Computed values

## Σ11 (332)[1-10] symmetric tilt grain boundary in bcc Mo, pulled along its normal at 0 K with the lateral lattice held, 38-site bicrystal 4.5 Å across at its narrowest with boundaries 13 Å apart, 450 eV cutoff, strain counted from the clean bicrystal's length
r²SCAN results
length of the most elongated Mo–Mo bond at the maximum stress: 3.20 Å
radius of the biggest void at the stress peak, to the nearest nucleus: 2.4 Å
maximum transverse slip between neighbouring atoms at the ideal strength point: 0.1 Å